Computed values

BiGaWO6 (P312) | PET-OMat-S (machine-learned potential) | lowest ω<sub>opt</sub>(Γ) (< 0 if imaginary): 57.88 1/cm
K<sub>2</sub>HgSiSSe<sub>3</sub> (Cm, no. 8) | GGA-PBEsol (remark: doubtful) | average ε<sub>∞</sub>: 5.899 | mean long-wavelength refractive index: 2.429
ordered In<sub>0.5</sub>Ga<sub>0.5</sub>BP<sub>2</sub> (Amm2, no. 38) | BEEF-vdW (remark: without LO-TO splitting) | ω<sub>max</sub>(Γ): 650 1/cm
ordered Mg<sub>0.2</sub>Cd<sub>0.8</sub>Se (I-4, no. 82) | DFT-LDA (remark: doubtful: it includes the strain energy of another functional's geometry) | enthalpy of formation: -0.66 eV per atom
In3Al2P5 (Imm2) | PET-MAD-S 1.6+D3(BJ) (machine-learned potential) | K<sub>0</sub>: 72 GPa
AlZr<sub>2</sub>Au<sub>3</sub> (P4/mmm, no. 123) | EAM (force field) | lowest ω<sub>opt</sub>(Γ) (< 0 if imaginary): 45.39 1/cm
CaAg<sub>2</sub>In (Fm-3m, no. 225), at 3 GPa | rSCAN | average volume per atom: 20.6 Å^3/atom
elpasolite K<sub>2</sub>NaCuF<sub>6</sub> | HSE06 hybrid DFT | computed bandgap energy: 4.09 eV
BaZnGe (P6<sub>3</sub>/mmc, no. 194) | GGA-PBEsol (remark: doubtful) | 300 K lattice-scattering resistivity in the basal plane: 55.37 μΩ cm | phonon resistivity ρ<sub>ph</sub> parallel to c at T = 300 K: 175.9 μΩ cm | total EPC strength λ: 0.257 | average distance an electron travels between collisions at 300 K: 7.588 nm
MgTaN<sub>2</sub> (P4/mmm, no. 123) | AM05+SOC | density of states N(E) averaged over approximately E<sub>F</sub> ± 0.2 eV: 0.178 states/eV per atom | avg. Fermi velocity v<sub>F</sub>: 9.331 10⁵ m/s
Na<sub>2</sub>LaBiTeS<sub>3</sub> (Pm, no. 6), +1% uniaxial strain along [001], other dimensions held | GGA-PBEsol | energy difference ΔE with respect to the unstrained lattice: 0.584 meV per atom | axial stress under uniaxial loading (tensile positive): 0.710 GPa
Cs<sub>2</sub>BaSn<sub>2</sub>Te<sub>4</sub> (C2/m, no. 12) | GGA-PBEsol | hole effective mass (harmonic mean over directions): 0.579 mₑ | G<sub>Hill</sub>: 9.53 GPa | Young's modulus (Voigt–Reuss–Hill average): 24.23 GPa | Hill-averaged Poisson ratio: 0.271 | longitudinal wave speed c<sub>L</sub> in a polycrystal: 2.410 km/s